NpB3F12 (P6_3/m, no. 176); r²SCAN+U; net magnetization 0.22 T
YbEu2N2 (P-3m1, no. 164); r²SCAN+rVV10; net magnetization 1.65 T; electron spin polarisation at εF 87 %
CoMg2K3F9 (P-3m1, no. 164); r²SCAN+U; net magnetization 0.18 T
In5Zr4Sc (P4/mmm, no. 123); r2SCAN; net magnetization 0.028 T; electron spin polarisation at εF 7 %